First-principles data

Q: What does hybrid DFT (HSE06) give for RhPdCu2ZnAl3 [R3m]?
A: The computed VBM–CBM gap is 0.0 eV.

Q: What does DFT (r2SCAN) give for Tl2Zr4C3 [#164]?
A: The E_f is -0.7 eV/atom.